Computed values

1. Rh(hfac)(CO)$_{2}$ + SiH$_{2}$Cl$_{2}$ → Rh(SiH$_{2}$Cl)(hfac)Cl(CO)$_{2}$ (gas phase, oxidative addition), hfac: hexafluoroacetylacetonate: ωB97X-D3(BJ) (remark: a species has a lower, rearranged form) Hirshfeld charge on Rh in the product 0.35 e
2. oxidative addition RhCl3(g) + CH4(g) → RhH(CH3)Cl3(g): ωB97X-D3(BJ) (remark: a species has a lower, rearranged form; a species is a high-lying triplet, not what would really form) Hirshfeld charge on Rh in the product 0.48 e
3. gas-phase oxidative-addition pathway from RhCl(CO) + HF to RhHClF(CO): ωB97X-D3(BJ) Hirshfeld charge on Rh in the product 0.52 e